According to WC, WMoCo2 in Cmmm (remark: doubtful) has a Fermi velocity averaged over the Fermi surface of 4.522 10⁵ m/s.

According to HSE06, CrW3 in Cmmm has a heat of formation of 0.33 eV/atom.

According to LDA, S5Se3Zr4 in Cm (remark: doubtful: it includes the strain energy of another functional's geometry) has an energy of mixing ΔE_mix (reference states: ZrS2 and ZrSe2, both in space group P63mc) of 2.401 meV per atom.

At the PET-MAD-S 1.6+D3(BJ) (machine-learned potential) level, Fr3HBrCl in C2/m shows a cell volume per atom of 40.3 Å³ per atom.

According to PBEsol, AlPt5 in P4/mmm (remark: without LO-TO splitting) has an ω_max(Γ) of 350 cm^-1.

According to r2SCAN, CN2NbRu2 in Amm2 has a calculated energy gap of 0.00 eV.

At the DD-PBE0+SOC level, FTl in P4/nmm (at 1.5 GPa) shows a calculated energy gap of 3.69 eV.

According to DD-RSH-CAM, Al3As4GaIn2P2 in Cm (at 1 GPa) has a calculated minimum direct band gap of 1.556 eV.

According to PBEsol+D3(BJ)+U, wurtzite-derived N3PZn2 has a calculated minimum direct band gap of 3.887 eV.

At the r2SCAN level, In2AuAg in Fm-3m (on the lattice of Mg2AuAg) shows a density of states N(E) averaged over approximately EF ± 0.2 eV of 0.391 states/eV per atom, an isotropically averaged Drude plasma energy of 8.486 eV and a direction-averaged ρλ of 7.990 10⁻¹⁶ Ω m².

According to LDA, Al2Co3Nb in P4/mmm (at 5 GPa) has a cell volume per atom of 11.5 Å³ per atom.

At the PBEsol level, Ga2ScSrZn2 in P-3m1 shows a density of states N(E) averaged over approximately EF ± 0.2 eV of 0.423 states/eV per atom, a GH of 45.27 GPa, an aggregate Young's modulus Y (VRH) of 109.1 GPa, an elastic constant C11 of 156.8 GPa, an elastic constant C12 of 35.16 GPa and an elastic constant C13 of 25.95 GPa.

At the vdW-DF-cx level, L12 FePd3 shows a density of states N(E) averaged over approximately EF ± 0.2 eV of 0.859 states/eV per atom, a spin polarization P close to the Fermi level of -51.22 % and a largest local magnetic moment (spin contribution) of 3.335 μ_B. Measurements on FePd3 (Pm-3m) find an ordered moment of 3 μB (Cu3Au (L1_2) type, ordered, for Fe, extrapolated to 0 K, neutron diffraction and magnetization).

At the HSE06+BSE level, As2NaO7Y in C2 (uniaxial strain ∥ [100]: +2%, transverse dimensions constant) shows a binding energy of the lowest Q = 0 exciton of 1.247 eV, an energy of the first bright exciton of 4.578 eV and a BSE refractive index at 589 nm of 1.804.

According to HSE06, Sn2YZn in P4/nmm ((001) plane strained biaxially by -0.5%) has a wavenumber of the lowest-lying optical phonon at the Brillouin zone centre (negative if imaginary) of 60.15 cm^-1.

At the LDA+U level, AsO6SnTa in P312 shows a cell volume per atom of 11.6 Å³ per atom.

According to r²SCAN+rVV10, AgAuF6 in R-3 has a calculated minimum direct band gap of 1.537 eV.

According to SCAN+rVV10, Cl3FN4Th4 in Cm (remark: doubtful: it includes the strain energy of another functional's geometry) has an energy of mixing ΔE_mix (reference states: ThNF and ThNCl, both in space group R-3m) of 30.16 meV per atom.

At the r²SCAN+SOC level, CN3NbW3 in Amm2 shows a density of states N(E) averaged over approximately EF ± 0.2 eV of 0.352 states/eV per atom.

At the r2SCAN level, MgPt2Y in Fm-3m shows a compression modulus of 119 GPa.

According to PET-OMat-S (machine-learned potential), Cu4MgNb in F-43m (remark: without LO-TO splitting) has an ω_max(Γ) of 328 cm^-1.

At the DD-RSH-CAM level, alpha-B in R-3m (at 5 GPa) shows a calculated minimum direct band gap of 2.395 eV. In the lab, B (amorphous) shows a smallest direct gap of 2.08 eV (298 K, onset of direct absorption, tentative assignment, 0.37 um film, optical absorption).

At the PBEsol level, monoclinic Y2O3 in C2/m (+2.25% uniaxial strain along [100]) shows a wavenumber of the lowest-lying optical phonon at the Brillouin zone centre (negative if imaginary) of 91.45 cm^-1.

At the PBEsol+D3(BJ) level, AuKS in Cmcm shows a heat of formation of -0.76 eV/atom.